formula, system, theory, remark, free-surface segregation energy from a substitutional site in bulk RuAl (negative if bound) (solute on the RuAl fracture surface) [eV]
Cu substituting for Al at the coincidence interface of RuAl(110) with Si-terminated 3C-SiC(111), "areal solute density 1/1.64 nm⁻², commensurate 13:20 surface cells, θ = 16.1°, ε(SiC) = 0.8%, -1.3%", r2SCAN, "not checked against measurements; an idealized interface, with no sites tried inside the SiC; the host has moments that may be an artifact", -0.28